Simulation summary

According to r2SCAN, tetragonal SrCa12Bi4Se2Br10(100) in I4/mmm has a γ_surf of 0.31 J/m2. According to r2SCAN, monoclinic YbTi8O6(105) in C2/m has a γ_surf of 1.62 J/m2.